Ba3O15Tl4V4 (#166) by r2SCAN+U → theoretical density 6.32 g/cm^3, signed distance to the hull of all other phases (positive above) 2 meV per atom
Pt2RhSi2Sr (#65) by r²SCAN → theoretical density 10.27 g/cm^3, signed distance to the hull of all other phases (positive above) 12 meV per atom, cohesive energy 5.59 eV atom⁻¹, total DOS at the Fermi energy 0.44 per eV per atom
Ag2CsF7 (#26) by r²SCAN → theoretical density 4.45 g/cm^3, signed distance to the hull of all other phases (positive above) 19 meV per atom, cohesive energy 2.87 eV atom⁻¹
Cl3KMn (#62) by r2SCAN+U+rVV10 → theoretical density 2.79 g/cm^3, signed distance to the hull of all other phases (positive above) -29 meV per atom; vs measured: Cl3KMn (tetragonal perovskite): density = 2.67 g/cm³ (flotation in toluene)
AlCsO6Ti2 (#2) by r2SCAN+rVV10 → theoretical density 4.22 g/cm^3, cohesive energy 6.35 eV atom⁻¹
Ba3Mn2Fe2O8 (P1) by r²SCAN → theoretical density 4.89 g/cm^3, cohesive energy 5.23 eV atom⁻¹
As3Nd2Sb2Zn4 (#166) by r²SCAN → theoretical density 6.23 g/cm^3, total DOS at the Fermi energy 0.179 per eV per atom
ClLi3S (#161) by r²SCAN → theoretical density 1.67 g/cm^3, signed distance to the hull of all other phases (positive above) 82 meV per atom, cohesive energy 3.45 eV atom⁻¹
RbSbO2 (C2/c) by r2SCAN+rVV10 → theoretical density 4.92 g/cm^3, cohesive energy 4.01 eV atom⁻¹
Li3O5V2 (#2) by r2SCAN+U → theoretical density 3.87 g/cm^3, signed distance to the hull of all other phases (positive above) 25 meV per atom
matlockite-type BrFPb by r2SCAN+rVV10 → theoretical density 7.74 g/cm^3, signed distance to the hull of all other phases (positive above) -44 meV per atom, cohesive energy 3.71 eV atom⁻¹
BiGdPd2 (#139) by r²SCAN → theoretical density 11.58 g/cm^3, signed distance to the hull of all other phases (positive above) 110 meV per atom, cohesive energy 4.36 eV atom⁻¹, total DOS at the Fermi energy 0.26 per eV per atom
CoF7KMn (#15) by r2SCAN+U → theoretical density 3.24 g/cm^3, signed distance to the hull of all other phases (positive above) 46 meV per atom
wurtzite-stannite Cu2MgSe4Si by GGA-PBE → theoretical density 4.55 g/cm^3, signed distance to the hull of all other phases (positive above) 10 meV per atom, cohesive energy 3.48 eV atom⁻¹; vs measured: density = 4.676 g/cm³ (orthorhombic, single crystal, calculated from X-ray cell)
CsSbSr (#129) by r²SCAN → theoretical density 3.91 g/cm^3, cohesive energy 2.68 eV atom⁻¹
B4GeNb2V (#187) by r²SCAN → theoretical density 6.93 g/cm^3, signed distance to the hull of all other phases (positive above) 66 meV per atom, cohesive energy 6.45 eV atom⁻¹, total DOS at the Fermi energy 0.42 per eV per atom
FeLaMoO6 (#12) by r2SCAN+U → theoretical density 5.46 g/cm^3, signed distance to the hull of all other phases (positive above) 49 meV per atom
BCsSbSe3 (#12) by r2SCAN+rVV10 → theoretical density 4.58 g/cm^3, signed distance to the hull of all other phases (positive above) 110 meV per atom, cohesive energy 3.56 eV atom⁻¹
F6Rb2Se (#225) by r²SCAN → theoretical density 3.74 g/cm^3, signed distance to the hull of all other phases (positive above) 14 meV per atom, cohesive energy 3.41 eV atom⁻¹
NiO10Sb2Si2 (#2) by r2SCAN+U → theoretical density 4.77 g/cm^3, signed distance to the hull of all other phases (positive above) 100 meV per atom
F2I2Th (#166) by r2SCAN+rVV10 → theoretical density 5.91 g/cm^3, signed distance to the hull of all other phases (positive above) 70 meV per atom, cohesive energy 5.06 eV atom⁻¹
Rb3FeO4 (Imm2) by r2SCAN+U → theoretical density 3.83 g/cm^3
F4NiPd (#14) by r²SCAN → theoretical density 5.39 g/cm^3, signed distance to the hull of all other phases (positive above) 12 meV per atom, cohesive energy 3.87 eV atom⁻¹
elpasolite Cl6Cs2LaNa by r2SCAN+rVV10 → theoretical density 3.30 g/cm^3, signed distance to the hull of all other phases (positive above) 17 meV per atom, cohesive energy 3.99 eV atom⁻¹; vs measured: Cl6Cs2LaNa (elpasolite, Fm-3m): density = 3.26 g/cm³ (single crystal, Ce-doped)
KO5PdSb (#12) by r2SCAN+rVV10 → theoretical density 4.61 g/cm^3, signed distance to the hull of all other phases (positive above) 53 meV per atom, cohesive energy 4.09 eV atom⁻¹
YZrO2N (R3m) by r²SCAN → theoretical density 5.32 g/cm^3, signed distance to the hull of all other phases (positive above) 51 meV per atom, cohesive energy 7.17 eV atom⁻¹
RhRuY2 (#225) by r²SCAN → theoretical density 8.06 g/cm^3, cohesive energy 5.60 eV atom⁻¹, total DOS at the Fermi energy 0.48 per eV per atom
Ca4MnO5 (I4/mmm) by r2SCAN+U → theoretical density 3.70 g/cm^3, signed distance to the hull of all other phases (positive above) 19 meV per atom
Cs2O (Pnma) by GGA-PBE → theoretical density 4.19 g/cm^3, signed distance to the hull of all other phases (positive above) 70 meV per atom, cohesive energy 2.43 eV atom⁻¹; vs measured: Cs2O (R-3m): cohesive energy = 2.47 eV per atom (atomization enthalpy at 298 K, from measured heats, thermochemical cycle); Cs2O (hexagonal, R-3m): density = 4.65 g/cm³ (298 K)
NiPtO3 (R-3) by r²SCAN → theoretical density 9.55 g/cm^3, signed distance to the hull of all other phases (positive above) 20 meV per atom, cohesive energy 4.61 eV atom⁻¹
HfNi (Pnma) by r²SCAN → theoretical density 12.28 g/cm^3, signed distance to the hull of all other phases (positive above) 15 meV per atom, cohesive energy 5.99 eV atom⁻¹, total DOS at the Fermi energy 0.60 per eV per atom
Co3Fe2H5O10 (#1) by r2SCAN+rVV10 → theoretical density 4.61 g/cm^3, signed distance to the hull of all other phases (positive above) 51 meV per atom, cohesive energy 4.56 eV atom⁻¹